Within ωB97M-V//ωB97X-D3(BJ), gaseous SnH3(NEt2) (name: (diethylamido)trihydridotin) is found to have a N 2p share of the orbital emptied by vertical ionization of 71 %, a H 1s share of the orbital emptied by vertical ionization of 16 %, a C 2p share of the orbital emptied by vertical ionization of 8 % and a root-mean-square radius of the orbital emptied by vertical ionization of 1.6 Å. gaseous HfH(NMe2)3 (name: tris(dimethylamido)hydridohafnium) was studied in ωB97M-V//ωB97X-D3(BJ), where its N 2p share of the orbital emptied by vertical ionization equals 68 %, its H 1s share of the orbital emptied by vertical ionization equals 19 %, its Hf 5d share of the orbital emptied by vertical ionization equals 8 % and its root-mean-square radius of the orbital emptied by vertical ionization equals 1.6 Å. Within ωB97M-V//ωB97X-D3(BJ), gaseous Sn(NHMe)(NEtMe) (name: (ethylmethylamido)(methylamido)tin) is found to have a N 2p share of the orbital emptied by vertical ionization of 76 %, a H 1s share of the orbital emptied by vertical ionization of 12 %, a C 2p share of the orbital emptied by vertical ionization of 6 % and a root-mean-square radius of the orbital emptied by vertical ionization of 1.8 Å. Within ωB97M-V//ωB97X-D3(BJ), gaseous Sn(NMe2)4 (name: tetrakis(dimethylamido)tin (TDMASn)) is found to have a N 2p share of the orbital emptied by vertical ionization of 78 %, a H 1s share of the orbital emptied by vertical ionization of 18 % and a root-mean-square radius of the orbital emptied by vertical ionization of 2.3 Å. gaseous GeMe3(NSi2H6) (name: (disilylamino)trimethylgermane) was studied in ωB97M-V//ωB97X-D3(BJ), where its N 2p share of the orbital emptied by vertical ionization equals 62 %, its H 1s share of the orbital emptied by vertical ionization equals 21 %, its C 2p share of the orbital emptied by vertical ionization equals 12 % and its root-mean-square radius of the orbital emptied by vertical ionization equals 2.0 Å. Within ωB97M-V//ωB97X-D3(BJ), gaseous ZnEt(NH2) (name: amido(ethyl)zinc) is found to have a N 2p share of the orbital emptied by vertical ionization of 92 % and a root-mean-square radius of the orbital emptied by vertical ionization of 1.3 Å. gaseous SiMe3(dmae) (name: (2-dimethylaminoethoxy)trimethylsilane) was studied in ωB97M-V//ωB97X-D3(BJ), where its N 2p share of the orbital emptied by vertical ionization equals 64 %, its H 1s share of the orbital emptied by vertical ionization equals 21 %, its C 2p share of the orbital emptied by vertical ionization equals 7 % and its root-mean-square radius of the orbital emptied by vertical ionization equals 1.6 Å. Within ωB97M-V//ωB97X-D3(BJ), gaseous AsCl2(NEt2) (name: dichloro(diethylamino)arsine) is found to have a N 2p share of the orbital emptied by vertical ionization of 66 %, a C 2p share of the orbital emptied by vertical ionization of 10 %, a H 1s share of the orbital emptied by vertical ionization of 9 %, a Cl 3p share of the orbital emptied by vertical ionization of 9 % and a root-mean-square radius of the orbital emptied by vertical ionization of 1.7 Å. gaseous As(NMe2)3 (name: tris(dimethylamino)arsine) was studied in ωB97M-V//ωB97X-D3(BJ), where its N 2p share of the orbital emptied by vertical ionization equals 78 %, its H 1s share of the orbital emptied by vertical ionization equals 18 % and its root-mean-square radius of the orbital emptied by vertical ionization equals 2.2 Å. gaseous Pd(allyl)(NH2) (name: (allyl)(amido)palladium) was studied in ωB97M-V//ωB97X-D3(BJ), where its N 2p share of the orbital emptied by vertical ionization equals 71 %, its C 2p share of the orbital emptied by vertical ionization equals 15 %, its Pd 4d share of the orbital emptied by vertical ionization equals 10 % and its root-mean-square radius of the orbital emptied by vertical ionization equals 1.8 Å. gaseous BMe2(NCO) (name: (isocyanato)dimethylborane) was studied in ωB97M-V//ωB97X-D3(BJ), where its N 2p share of the orbital emptied by vertical ionization equals 35 %, its C 2p share of the orbital emptied by vertical ionization equals 33 %, its O 2p share of the orbital emptied by vertical ionization equals 18 %, its B 2p share of the orbital emptied by vertical ionization equals 6 % and its root-mean-square radius of the orbital emptied by vertical ionization equals 2.0 Å. Within ωB97M-V//ωB97X-D3(BJ), gaseous NEtMe2 (name: ethyldimethylamine) is found to have a N 2p share of the orbital emptied by vertical ionization of 67 %, a H 1s share of the orbital emptied by vertical ionization of 23 %, a C 2p share of the orbital emptied by vertical ionization of 5 %, a N 2s share of the orbital emptied by vertical ionization of 4 % and a root-mean-square radius of the orbital emptied by vertical ionization of 1.5 Å.